DFT results

| Compound | Symmetry | Theory | Shear modulus [GPa] | Young's modulus [GPa] |
|---|---|---|---|---|
| SnTa2O6 | P21/m | DFT (r2SCAN) | 27 | 68 |
| Na2Ti4O9 | P-3c1, #165 | r2SCAN+rVV10 | 54 | 139 |
| TmCuO2 | P6_3/mmc, #194 | DFT (r2SCAN) | 40 | 109 |
| Mg6Zr21C26 | Fm-3m | DFT (r2SCAN) | 118 | 293 |
| MoO2 | Pbcn, #60 | r2SCAN+U | 83 | 223 |
| Na2Lu4Si8PN17 | P1 | DFT (r2SCAN) | 102 | 257 |
| HfMoCo2Si2 | Pmc21 | r2SCAN+rVV10 | 132 | 332 |
| SnP2O7 | P-1, #2 | r2SCAN+rVV10 | 28 | 70 |
| LiTiW3Si8N16 | R3m | DFT (r2SCAN) | 64 | 163 |
| BaIrO3 | P6_3cm, #185 | DFT (r2SCAN) | 29 | 77 |
| Hf4Ir2Pd2Sn2SbAs | C2, #5 | DFT (r2SCAN) | 67 | 175 |
| LuY4Co4Al3 | Pmc2_1, #26 | DFT (r2SCAN) | 36 | 93 |
| Ni3GaN | Pm-3m | DFT (r2SCAN) | 72 | 195 |
| Mg3BN3 | P6_3/mmc, #194 | DFT (r2SCAN) | 42 | 110 |
| MgTaN2 | I4_1/amd, #141 | DFT (r2SCAN) | 193 | 464 |
| NaTa11B4Bi2 | Pmm2, #25 | DFT (r2SCAN) | 55 | 143 |